DFT (r2SCAN) run on Hf3ZrTi2N6 (space group P1) finished: lattice parameter a = 3.153 Å, lattice constant b = 6.285 Å, c = 7.051 Å
DFT (r2SCAN) run on Zr5Al2Sn (space group Fmmm), Sc_Zr (14-fold site), 1 in 20 finished: lattice parameter a = 10.44 Å, lattice constant b = 10.45 Å, c = 12.55 Å, mean dopant-site bond length (CN = 14) = 3.218 Å, relative change in volume per atom = 0.141 %
DFT (r2SCAN) run on AuSi7C8 (space group Cm), far pair finished: lattice parameter a = 10.25 Å, lattice constant b = 12.44 Å, c = 7.476 Å, minimum distance between the two gold atoms = 4.834 Å
DFT (r2SCAN) run on Pb2Sn2Se3Te (space group Pmmm) finished: lattice parameter a = 4.364 Å, lattice constant b = 6.231 Å, c = 8.721 Å